Computed values

| crystal | space group | system | functional | remark | result |
|---|---|---|---|---|---|
| substitutional Cu on the Ru site at the Σ3 (112)[1-10] symmetric tilt grain boundary of CsCl-type RuAl | - | one solute atom per 0.87 nm² | RPBE | not checked against measurements | Δ(2γ_int) per solute atom in the Rice-Wang model, solute at its most stable site on either fracture surface (negative = embrittling) -0.86 eV |
| electron-attachment-induced fragmentation of vapor-phase IrO2Br2 into IrO2Br⁻ and neutral Br | - | - | PBE0-D3(BJ)//ωB97X-D3(BJ) | not checked against measurements | reaction threshold energy from thermochemistry at 0 K -1.54 eV |
| Si0.5Ge0.5(100)-(2×1), with one H on each dimer atom, after replacing 4.9 H per nm² by Cl | - | removal of one surface atom as SiCl(g), 1.23 nm² cell | HSE06//r2SCAN+rVV10 | not checked against measurements; an upper bound; one random arrangement of the alloy | E_rem, lowest value among the sites found, any ligands sourced from the surface 5.34 eV |
| Al7BN8 | Cm | Si atom occupying a B lattice site, an ordered alloy | r2SCAN | this charge state isn't settled | distance between Si and its nearest neighbor N in the +1 charge state 1.77 Å; displacement of Si from the lattice site in charge state +1 0.04 Å; distance between Si and its nearest neighbor N in the -1 charge state 1.75 Å; displacement of Si from the lattice site in charge state -1 0.07 Å |
| α-cristobalite SiO2(101) with 4.9 F per nm² | - | etch step (*O)2SiF2 + H(g) → (*O)SiHF2 + *O• (H• breaking the Si-O back bond, from the Si side; once the site has reacted with 1 HF), 1.63 nm² cell | transition-state theory on rev-vdW-DF2//r2SCAN+rVV10 | r2SCAN+rVV10 missed its lab check on barriers; semilocal DFT tends to lower or remove radicals' barriers | log10 of the gas-surface reaction rate per open site in s⁻¹ at 1 Torr and 25 °C, gas phase as the initial state -27.5; log10 of the gas-surface reaction rate per open site in s⁻¹ at 1 Torr and 250 °C, gas phase as the initial state -13.5; log10 of the gas-surface reaction rate per open site in s⁻¹ at 1 Torr and 600 °C, gas phase as the initial state -6.1 |
| the gas-phase dissociative electron attachment e⁻ + Mo(MeCp)(NO) → Mo(MeCp) + NO⁻ | - | - | ωB97M-V//ωB97X-D3(BJ) | not checked against measurements; a ground state's spin is unsure | reaction threshold energy from thermochemistry at 0 K 3.11 eV |
| 4H-carborundum | P63mc | O–O defect pair (O(C)–O(i)), 4H polytype, charge +1, spin 1/2, on the hexagonal site of C, about Cs symmetry | HSE06 | this charge is never the stable one | sum of C atomic spin populations 0.21 electrons; sum of O atomic spin populations 0.12 electrons; sum of Si atomic spin populations 0.68 electrons |
| amorphous oxide with a metal composition of In:Ga:Zn = 3:2:1 | - | O atom (bonded to 3 In and 1 Ga; 3.32 Å from the defect) at an O vacancy (charge 0; the missing O was bonded to 2 In and 1 Ga; nearest metals In at 1.8 Å, In at 2.3 Å, Ga at 2.6 Å, Ga at 3.0 Å and Ga at 3.3 Å) | r2SCAN | not checked against measurements; a learned potential made the glass; it may ionize in a larger cell; with the core hole its sign may differ | initial-state O 1s binding energy relative to the average for oxygen in the defect-free film 0.08 eV; initial-state contribution to the O 1s binding energy shift, referenced to the same atom with no defect present -0.07 eV |